Simulation summary

| formula | space group | case | method | result | experiment |
|---|---|---|---|---|---|
| CdTe2Zn(1 1 0) slab | Pmc21 | film 3.8 angstroms in thickness | PBEsol+D3(BJ) | electron affinity χ 3.55 eV | - |
| disodium diselenide (NaSe) | P63/mmc | (11-20) surface plane, film 11.6 angstroms in thickness | DFT-r2SCAN | E_surf 0.40 J m⁻² | - |
| BeSe4Zn3 | P-43m | Cl_Se, sublattice concentration 1/16 | DFT-r2SCAN | length of lattice vector a 5.550 Å; average nearest-neighbor distance at the 4-coordinate dopant site 2.523 Å; per-atom volume change ΔV/V0 0.501 % | - |
| Sc4S | R-3m | (10-11) surface, 11.7 Å film | r²SCAN+rVV10 | E_vac − EF 2.92 eV | - |
| CaMgAsO4F | C2/c | P substituting for As, 1 in 4 | DFT-HSE06 | substitutional energy -3.95 eV | - |
| Sc4Sb2PS | Cmmm | - | PET-MAD-S 1.6 (machine-learned potential) | bulk elastic modulus 76 GPa | - |
| chalcopyrite silver aluminum ditelluride | - | As_Te, sublattice concentration 1/16 | DFT-HSE06 | calculated largest eigenvalue gap in the neighborhood of the Fermi level 1.516 eV; calculated energy separation between the highest filled and lowest empty states 0.461 eV; cell spin magnetic moment 1 Bohr magnetons; highest spin magnetic moment among all atomic sites 0.302 Bohr magnetons | undoped AgAlTe2 (chalcopyrite, I-42d): band gap = 2.2 eV |
| La3PtTe2 | I4/mmm | - | DFT-PBEsol | elastic stiffness coefficient c33 139.0 GPa; elastic stiffness coefficient c44 18.72 GPa; Voigt-Reuss-Hill Poisson ratio ν_VRH 0.313; polycrystalline longitudinal sound velocity 3.553 km/s; aggregate shear-wave velocity VS 1.853 km/s; Debye temperature (elastic) 196.7 K | - |
| Au8Ag3Al2 | Cmmm | (010) surface, 22.4 Å film | MACE-MPA-0 (machine-learned potential) | E_surf 0.94 J m⁻² | - |
| Co6Fe2GeMn3 | Imm2 | - | DFT-r2SCAN | Fe–neighbour distance averaged over the 8 closest atoms 2.453 Å | - |
| CuHf2In(1 0 0) slab | I4/mmm | film 6.6 angstroms in thickness | DFT-r2SCAN | E_vac − EF 4.16 eV | - |
| Cu5Mo | P4/mmm | - | DFT-r2SCAN | length of lattice vector a 2.557 Å; length of lattice vector c 11.16 Å | - |